{"compound": "Sb_2 cluster on the clean Ta-terminated θ-TaN(0001) surface", "system": "lowest heaped or upright form", "method": "PBEsol", "minimum intra-cluster Sb-Sb bond length [Å]": 2.66, "nearest-neighbor distance to a surface Ta atom [Å]": 2.77, "Bader net charge on the supported cluster (positive = electron-deficient) [e]": -0.46, "net Hirshfeld spin moment of the cluster [Bohr magnetons]": 1.3, "adhesion energy of the cluster to the support, without cluster relaxation energy (positive = attractive) [eV]": 3.09}